{"compound": "SrCaH4", "space_group": "Pmc21", "method": "PBEsol", "transverse speed of sound in a polycrystal [km/s]": 3.246, "elastic Debye temperature [K]": 457.4}
{"compound": "LuAlGa2O6", "space_group": "Cm", "method": "MACE-MPA-0+D3(BJ) (machine-learned potential)", "transverse speed of sound in a polycrystal [km/s]": 3.042, "elastic Debye temperature [K]": 451.3}
{"compound": "SnHf2SiO8", "space_group": "Pmmm", "method": "PBE", "transverse speed of sound in a polycrystal [km/s]": 3.604, "elastic Debye temperature [K]": 528.9}
{"compound": "HfZrTi2Si3Ge", "space_group": "Pm", "method": "PET-OMAD-S (machine-learned potential)", "transverse speed of sound in a polycrystal [km/s]": 3.580, "elastic Debye temperature [K]": 468.4}
{"compound": "Nb6SnPb", "space_group": "Pm-3", "method": "MACE-MPA-0 (machine-learned potential)", "transverse speed of sound in a polycrystal [km/s]": 2.600, "elastic Debye temperature [K]": 322.8}
{"compound": "Na3Ag5Se4", "space_group": "P-43m", "method": "PET-MAD-S 1.6 (machine-learned potential)", "transverse speed of sound in a polycrystal [km/s]": 1.396, "elastic Debye temperature [K]": 165.5}
{"compound": "Mg2SnGeO6", "space_group": "R3", "method": "rigid-ion Morse (force field)", "transverse speed of sound in a polycrystal [km/s]": 3.885, "elastic Debye temperature [K]": 586.5}
{"compound": "HfSnSe2S2", "space_group": "P1", "method": "MACE-MPA-0 (machine-learned potential)", "transverse speed of sound in a polycrystal [km/s]": 1.690, "elastic Debye temperature [K]": 199.9}
{"compound": "Zn8Se3STe4", "space_group": "I-4m2", "method": "Stillinger-Weber (force field)", "transverse speed of sound in a polycrystal [km/s]": 2.457, "elastic Debye temperature [K]": 279.2}
{"compound": "FeCo4ZnO8", "space_group": "R3m", "method": "MACE-MPA-0 (machine-learned potential)", "transverse speed of sound in a polycrystal [km/s]": 3.223, "elastic Debye temperature [K]": 492.0}
{"compound": "Cd4HgZnSe3Te3", "space_group": "Cm", "method": "Stillinger-Weber (force field)", "transverse speed of sound in a polycrystal [km/s]": 1.949, "elastic Debye temperature [K]": 209.0}
{"compound": "ordered Sc0.6In0.4N", "space_group": "Immm", "method": "PBE", "transverse speed of sound in a polycrystal [km/s]": 4.345, "elastic Debye temperature [K]": 624.4}